First-principles data

hybrid DFT (HSE06) gives rhombohedral Na3Ga3GeO8 [R-3m] a calculated energy gap of 5.19 eV.
DFT (r2SCAN) gives monoclinic Rb4AuSb [C2/c] a ΔE_hull of 30 meV/atom, a cohesive energy of the solid of 1.91 eV per atom, a ρ of 4.11 g cm⁻³ and a ΔE_f with SOC of -0.404 eV per atom.